DFT results

1. Dion–Jacobson RbNdTa₂O₇ [P4/mmm]: DFT (r2SCAN) mean Bader basin volume V_Bader of Rb 27.8 Å^3, mean Bader basin volume V_Bader of Nd 15.8 Å^3, mean Bader basin volume V_Bader of Ta 9.4 Å^3, mean Bader basin volume V_Bader of O 14.9 Å^3
2. Hf₂IrPd [C2/m]: DFT (r2SCAN) mean Bader basin volume V_Bader of Hf 13.6 Å^3, mean Bader basin volume V_Bader of Ir 23.5 Å^3, mean Bader basin volume V_Bader of Pd 22.3 Å^3
3. Mn₂NiZnN [P4/mmm]: DFT (r2SCAN) mean Bader basin volume V_Bader of Mn 11.1 Å^3, mean Bader basin volume V_Bader of Ni 12.0 Å^3, mean Bader basin volume V_Bader of Zn 15.0 Å^3, mean Bader basin volume V_Bader of N 8.9 Å^3
4. Sr₂CdUO₆ [P2₁/c]: DFT (r2SCAN) mean Bader basin volume V_Bader of Sr 16.9 Å^3, mean Bader basin volume V_Bader of Cd 14.3 Å^3, mean Bader basin volume V_Bader of U 13.9 Å^3, mean Bader basin volume V_Bader of O 14.7 Å^3
5. La₂IrZn [P2₁/m]: DFT (r2SCAN) mean Bader basin volume V_Bader of La 24.3 Å^3, mean Bader basin volume V_Bader of Ir 30.6 Å^3, mean Bader basin volume V_Bader of Zn 23.1 Å^3
6. PuTiCl₆ [C2/m]: r2SCAN+U+rVV10 mean Bader basin volume V_Bader of Pu 20.5 Å^3, mean Bader basin volume V_Bader of Ti 9.5 Å^3, mean Bader basin volume V_Bader of Cl 30.2 Å^3
7. SiTeCl [C2/m]: r2SCAN+rVV10 mean Bader basin volume V_Bader of Si 13.6 Å^3, mean Bader basin volume V_Bader of Te 45.2 Å^3, mean Bader basin volume V_Bader of Cl 33.4 Å^3
8. La₃PdGa₅O₁₄ [P321]: DFT (r2SCAN) mean Bader basin volume V_Bader of La 18.9 Å^3, mean Bader basin volume V_Bader of Pd 11.1 Å^3, mean Bader basin volume V_Bader of Ga 8.4 Å^3, mean Bader basin volume V_Bader of O 13.8 Å^3
9. Al₂Te₅ [Cmc2₁]: r2SCAN+rVV10 mean Bader basin volume V_Bader of Al 8.5 Å^3, mean Bader basin volume V_Bader of Te 42.7 Å^3
10. Ca2CoSbO6 [P21/c]: r2SCAN+U mean Bader basin volume V_Bader of Ca 11.3 Å^3, mean Bader basin volume V_Bader of Co 7.6 Å^3, mean Bader basin volume V_Bader of Sb 8.8 Å^3, mean Bader basin volume V_Bader of O 12.8 Å^3
11. Cs₂YScTe₄ [P2/m]: r2SCAN+rVV10 mean Bader basin volume V_Bader of Cs 39.1 Å^3, mean Bader basin volume V_Bader of Y 16.5 Å^3, mean Bader basin volume V_Bader of Sc 12.4 Å^3, mean Bader basin volume V_Bader of Te 47.6 Å^3
12. Ba₂IrPt₃Sb₄ [P4̄m2]: DFT (r2SCAN) mean Bader basin volume V_Bader of Ba 25.0 Å^3, mean Bader basin volume V_Bader of Ir 24.7 Å^3, mean Bader basin volume V_Bader of Pt 25.2 Å^3, mean Bader basin volume V_Bader of Sb 22.7 Å^3
13. BaNi [Cmcm]: DFT (r2SCAN) mean Bader basin volume V_Bader of Ba 38.4 Å^3, mean Bader basin volume V_Bader of Ni 28.5 Å^3
14. LaY₂Cu₄Ge₄ [Immm]: DFT (r2SCAN) mean Bader basin volume V_Bader of La 21.2 Å^3, mean Bader basin volume V_Bader of Y 15.3 Å^3, mean Bader basin volume V_Bader of Cu 15.2 Å^3, mean Bader basin volume V_Bader of Ge 22.0 Å^3
15. SmRh₃ [P6₃/mmc]: DFT (r2SCAN) mean Bader basin volume V_Bader of Sm 17.2 Å^3, mean Bader basin volume V_Bader of Rh 17.5 Å^3
16. HfNiPt6 [P4/mmm]: DFT (r2SCAN) mean Bader basin volume V_Bader of Hf 11.0 Å^3, mean Bader basin volume V_Bader of Ni 10.4 Å^3, mean Bader basin volume V_Bader of Pt 16.8 Å^3
17. TiV2S4 [C2/m]: DFT (r2SCAN) mean Bader basin volume V_Bader of Ti 9.2 Å^3, mean Bader basin volume V_Bader of V 10.0 Å^3, mean Bader basin volume V_Bader of S 22.6 Å^3
18. Ti5CO2N2 [R-3m]: DFT (r2SCAN) mean Bader basin volume V_Bader of Ti 8.1 Å^3, mean Bader basin volume V_Bader of C 12.0 Å^3, mean Bader basin volume V_Bader of O 11.2 Å^3, mean Bader basin volume V_Bader of N 11.2 Å^3
19. Ca₂CuAl₇ [P4̄m2]: DFT (r2SCAN) mean Bader basin volume V_Bader of Ca 14.7 Å^3, mean Bader basin volume V_Bader of Cu 22.1 Å^3, mean Bader basin volume V_Bader of Al 21.0 Å^3
20. PtSiSb [P2₁/c]: DFT (r2SCAN) mean Bader basin volume V_Bader of Pt 22.5 Å^3, mean Bader basin volume V_Bader of Si 13.8 Å^3, mean Bader basin volume V_Bader of Sb 22.9 Å^3
21. Tb₅Ga₃ [I4/mcm]: DFT (r2SCAN) mean Bader basin volume V_Bader of Tb 22.1 Å^3, mean Bader basin volume V_Bader of Ga 32.1 Å^3
22. ordered Zr₀.₅Ti₀.₅Nb [P4mm]: DFT (r2SCAN) mean Bader basin volume V_Bader of Zr 19.4 Å^3, mean Bader basin volume V_Bader of Ti 15.3 Å^3, mean Bader basin volume V_Bader of Nb 21.1 Å^3
23. YbSiO₂(OH)₂ [P2₁/c]: r2SCAN+rVV10 mean Bader basin volume V_Bader of Yb 15.4 Å^3, mean Bader basin volume V_Bader of H 1.3 Å^3, mean Bader basin volume V_Bader of Si 2.9 Å^3, mean Bader basin volume V_Bader of O 16.2 Å^3
24. FrTlO [C2/m]: r2SCAN+rVV10 mean Bader basin volume V_Bader of Fr 38.9 Å^3, mean Bader basin volume V_Bader of Tl 32.3 Å^3, mean Bader basin volume V_Bader of O 15.0 Å^3